pristine cobalt (0001) substrate, Ge atom (in GeH3; bonded to 3 H, and to 3 Co of the surface) of the adsorbed product of the step GeH4 → GeH3* + H*, adsorbate coverage of 1.19 per nm² / r2SCAN+rVV10 (remark: the product may have lower forms) / smallest bond length d(Ge–H) 1.53 angstrom / longest Ge–H bond length 1.78 angstrom / distance from Ge to the nearest surface Co atom 2.36 angstrom / length of the longest bond from germanium to surface cobalt 2.61 angstrom / vertical position with respect to the top non-H surface atom prior to adsorption 2.1 angstrom